Simulation summary

crystal; symmetry; method; mean atomic volume [Å³/atom]
ScCrTaO7; P1; r2SCAN+rVV10; 15
RhSi3; Cmce; r2SCAN; 15